Simulation summary

[BEEF-vdW] AcZn2VN4 in I-42m, No. 121, (100) surface, 5.3 Å film (remark: doubtful: it includes the strain energy of another functional's geometry): specific surface energy = 1.1 J/m²